{"formula": "MoReTe4", "sg": "P-6m2", "case": "at 0.5 GPa", "xc": "optB86b-vdW", "DOS near EF (about ±0.2 eV) [states/eV per atom]": 0.601, "spin polarisation near the Fermi level [%]": 21.01, "max. atomic spin moment ms [μB]": 0.462}
{"formula": "N3TaTiV", "sg": "Imm2", "xc": "LAK", "DOS near EF (about ±0.2 eV) [states/eV per atom]": 0.536}
{"formula": "Nb4P2O", "sg": "P-6m2", "xc": "GGA-PBEsol", "DOS near EF (about ±0.2 eV) [states/eV per atom]": 0.469}
{"formula": "MnCoO2", "sg": "I41/amd", "xc": "GGA-PBE", "DOS near EF (about ±0.2 eV) [states/eV per atom]": 1.059, "spin polarisation near the Fermi level [%]": -41.45, "max. atomic spin moment ms [μB]": 3.918}
{"formula": "AsCrSe4", "case": "sheet, in-plane εxx = εyy = +1.5%", "xc": "LDA", "DOS near EF (about ±0.2 eV) [states/eV per atom]": 0.562, "spin polarisation near the Fermi level [%]": 32.92, "max. atomic spin moment ms [μB]": 2.054}
{"formula": "HfNbS4", "case": "sheet", "xc": "GGA-PBEsol", "DOS near EF (about ±0.2 eV) [states/eV per atom]": 0.373}
{"formula": "hcp Ru", "case": "-2.4% isotropic strain within the (11-20) plane", "xc": "r²SCAN", "DOS near EF (about ±0.2 eV) [states/eV per atom]": 0.746, "average Fermi velocity [10⁵ m/s]": 6.926, "strain energy per atom [meV atom⁻¹]": 37.42, "mean in-plane normal stress in the tension-positive convention [GPa]": -18.62}
{"formula": "HfS3SeW", "sg": "P3m1", "xc": "PBE+D3(BJ)", "remark": "doubtful", "DOS near EF (about ±0.2 eV) [states/eV per atom]": 0.193}
{"formula": "Sr2SbNbO6", "sg": "Pmm2", "xc": "GGA-PBEsol", "DOS near EF (about ±0.2 eV) [states/eV per atom]": 0.293}
{"formula": "hexagonal close-packed Lu", "xc": "r²SCAN", "DOS near EF (about ±0.2 eV) [states/eV per atom]": 1.655, "average Fermi velocity [10⁵ m/s]": 3.001}
{"formula": "Fe2O3", "sg": "R-3c", "case": "-3% biaxial strain in the (0001) plane, other dimensions held", "xc": "GGA-PBEsol", "DOS near EF (about ±0.2 eV) [states/eV per atom]": 0.734, "spin polarisation near the Fermi level [%]": -99.54, "max. atomic spin moment ms [μB]": 0.923, "strain energy per atom [meV atom⁻¹]": 34.05, "mean in-plane normal stress in the tension-positive convention [GPa]": -21.45, "experiment": "unstrained Fe2O3 (α, corundum, R-3c): ordered moment 5 μB (for Fe, approximate, neutron diffraction)"}
{"formula": "Ga4Se3Te3", "sg": "P2/m", "xc": "LDA", "DOS near EF (about ±0.2 eV) [states/eV per atom]": 0.312}
{"formula": "HfSi4Ti3", "sg": "Pmm2", "xc": "LDA", "DOS near EF (about ±0.2 eV) [states/eV per atom]": 0.554}
{"formula": "WAs2", "sg": "I4/mmm", "xc": "LDA", "DOS near EF (about ±0.2 eV) [states/eV per atom]": 0.638, "average Fermi velocity [10⁵ m/s]": 5.781}
{"formula": "Co3GeMo3Si2Sn", "sg": "Pm", "xc": "WC", "DOS near EF (about ±0.2 eV) [states/eV per atom]": 0.868}
{"formula": "In", "sg": "Pm-3m", "xc": "GGA-PBEsol", "DOS near EF (about ±0.2 eV) [states/eV per atom]": 0.525, "average Fermi velocity [10⁵ m/s]": 13.82}